Computed values

Crystal; Theory; Remark; P_Ru–V_Ru pair migration barrier along [1-210] [eV]; P_Ru–V_Ru pair migration barrier along [10-1-4] [eV]; Migration energy of the P interstitial or interstitialcy along [1-210] [eV]; Migration energy of the P interstitial or interstitialcy along [10-1-4] [eV]
P diffusing along the (20-21)[1-210] STGB of hcp Ru; r²SCAN; this method missed its lab check; 1.30; 2.84; 1.24; 3.67